Within PBEsol, In3GaN4 [P-43m] (+3.6% biaxial strain in the (110) plane, other dimensions held) is found to have an avg. NN distance rNN of 2.088 Å, a shortest Ga–X distance (X in the first shell) of 2.014 Å and a longest Ga bond length in the first coordination shell of 2.039 Å. An ultrathin sheet of BiSb3S3Te3 (+3% biaxial strain in its plane) was studied in HSE06 (remark: doubtful), where its E_vac − E_CBM equals 4.5 eV.